Formula  Symmetry  System  Theory  Remark  Substitution energy [eV]
V6FeIr intermetallic  Pm-3  cobalt on the iron site (Co(Fe)), 1 in 4  r²SCAN-L  doubtful: it includes the strain energy of another functional's geometry  -0.2
scandium hafnium phosphide (ScHfP2)  I41/amd  zirconium on the hafnium site (Zr(Hf)), 1 in 8  PET-OMat-S (machine-learned potential)  -  -0.2
palladium selenide (Pd3Se2)  R3  bromine on the selenium site (Br(Se)), 1 in 14  r2SCAN  -  0.8
Ge  P43212  substitutional zinc impurity (Zn(Ge)) (site 1 of 2), 1 in 48  PBEsol  -  1.2
silver mercury thallium sulfide (AgHg2TlS4)  I-42m  aluminum on the mercury site (Al(Hg)), 1 in 8  HSE06  doubtful: it includes the strain energy of another functional's geometry  -1.8
cubic Nb3Sn  -  copper on the niobium site (Cu(Nb)), 1 in 24  r²SCAN+SOC  -  0.7
Cu3AsSe4  I-42m  Ta substituting for Cu (site 2 of 2), 1 in 15  r²SCAN+SOC  doubtful: it includes the strain energy of another functional's geometry  -0.6
zirconium titanium vanadium carbide (ZrTi3V2C6)  C2/m  lead on the vanadium site (Pb(V)), 1 in 6  PBEsol  doubtful: two programs disagree under PBEsol  8.1
AuCu2Zn intermetallic  Pmmm  cobalt on the copper site (Co(Cu)), 1 in 16  r2SCAN  -  0.5
cadmium fluoride (CdF2)  P42/mnm  zinc on the cadmium site (Zn(Cd)), 1 in 8  vdW-DF2  doubtful: it includes the strain energy of another functional's geometry  -0.4
strontium germanide (SrGe2)  Pnma  barium on the strontium site (Ba(Sr)) (9-fold site), 1 in 8  PET-OMAD-S (machine-learned potential)  -  0.1
calcium hafnium nitride (CaHf3N4)  P63/mmc  niobium on the calcium site (Nb(Ca)), 1 in 6  r2SCAN  -  1.8
CdSiSb2  I-42d  gallium on the silicon site (Ga(Si)), 1 in 8  SCAN+rVV10  doubtful: it includes the strain energy of another functional's geometry  -0.4
CaYCuSTe2  Cmcm  bismuth on the calcium site (Bi(Ca)), 1 in 6  r2SCAN  -  4.9
Ti5As2S  Pbam  Se substituting for S, 1 in 4  MACE-MPA-0 (machine-learned potential)  -  1.2
arsenopyrite-type IrN2  -  tantalum on the iridium site (Ta(Ir)), 1 in 12  rev-vdW-DF2  doubtful: it includes the strain energy of another functional's geometry  -2.1
GeSi4C4Sn  Cm  Al substituting for Ge, 1 in 5  r²SCAN+SOC  doubtful: it includes the strain energy of another functional's geometry  0.1
LuSi2NbO8  I-4  antimony on the silicon site (Sb(Si)) (site 2 of 2), 1 in 8  SevenNet-0 (machine-learned potential)  -  5.1
Hg3Zn3SeTe5  Pm  lithium on the mercury site (Li(Hg)) (site 2 of 3), 1 in 6  HSE06  -  -0.5
Pb7S3Se4  Cm  chlorine on the selenium site (Cl(Se)) (site 1 of 4), 1 in 12  PBEsol  -  -0.3
aluminum oxide (Al2O3)  Pm  nitrogen on the oxygen site (N(O)) (site 8 of 9), 1 in 18  r2SCAN  -  5.3
hafnium silicide (Hf3Si2)  P4/mbm  arsenic on the silicon site (As(Si)), 1 in 12  HSE06  -  -0.5
Sc3SnCN  P-3m1  oxygen on the nitrogen site (O(N)), 1 in 6  r2SCAN  -  -2.2
barium tin germanide (Ba5SnGe2)  Fmmm  calcium on the barium site (Ca(Ba)) (14-fold site), 1 in 20  r2SCAN  -  0.0
Sn2Ge9Si  Cm  lead on the tin site (Pb(Sn)) (next to 4 Ge), 1 in 4  r²SCAN+rVV10  -  0.6
V2Mo2Ge3Si5  Amm2  tungsten on the vanadium site (W(V)) (next to 3 Ge and 7 Si), 1 in 6  LDA  doubtful: it includes the strain energy of another functional's geometry  0.3
La2AuAl7 intermetallic  P4mm  lead on the aluminum site (Pb(Al)) (site 2 of 5), 1 in 28  OFR2  doubtful: it includes the strain energy of another functional's geometry  0.9
Sr3PtSn3  P-1  Al substituting for Sn (next to 1 Pt and 1 Sn), 1 in 12  PET-MAD-S 1.6 (machine-learned potential)  -  0.8
Sc4Hf3ZrN8  R-3m  P substituting for N (next to 2 Hf, 3 Sc and 1 Zr), 1 in 16  PBEsol  -  3.5
orthorhombic Ba2SiO4  Pnma  scandium on the barium site (Sc(Ba)) (20-fold site), 1 in 8  LDA  doubtful: it includes the strain energy of another functional's geometry  2.3
In5GaP2Sb4  P1  tin on the indium site (Sn(In)) (site 3 of 5), 1 in 10  PET-MAD-S 1.6 (machine-learned potential)  -  0.5
Sc3Cu3SiGe2  P31m  zinc on the copper site (Zn(Cu)), 1 in 9  PBEsol  -  0.2